DFT results

At the r²SCAN+rVV10 level, GeO2 (10-10) [P3_121]/Si2N2O (100) [Cmc2_1] shows a minimum distance across the interface d_min of 1.64 Å.
At the r²SCAN+rVV10 with HSE06 band edges level, RuAl (100) [Pm-3m]/ThOS (001) [P4/nmm] (remark: this method failed a lab check: a barrier's change between two metals on one substrate) shows a Schottky barrier Φn of -0.0542 eV and a Schottky barrier Φp of 1.90 eV.
According to r²SCAN+rVV10 with HSE06 band edges, the TiO2 (101) [I4_1/amd]/K2PtS2 (001) [Immm] heterointerface has a valence-band edge of the film above that of the substrate of -3.06 eV and a conduction-band edge of the film above that of the substrate of -1.87 eV.
According to r²SCAN+rVV10, C2/m NbAs2(001) on P63mc AlN(10-10) (remark: this method failed a lab check: work of separation) has a work of separation (WoS) of 2.08 J m⁻².
According to r²SCAN, Ca4Hf3GeO12 (P-1) has a cell volume per atom of 12.1 Å^3/atom.
According to r²SCAN, PdCoO2 on InGaAs2(001) has an interfacial energy σ of -1.59 J m⁻².
At the r²SCAN+rVV10 level, ZnTe (110) [F-43m]/GaSb (110) [F-43m] shows a work of separation (WoS) of 1.07 J m⁻², a minimum distance across the interface d_min of 2.60 Å and an interfacial dipole of 0.0345 eV.
At the r²SCAN+rVV10 level, NaF (100) [Fm-3m]/Ca3PN (100) [Pm-3m], lattice match 3 shows a work of separation (WoS) of 0.546 J m⁻², a minimum distance across the interface d_min of 2.33 Å and an interfacial dipole of -0.677 eV.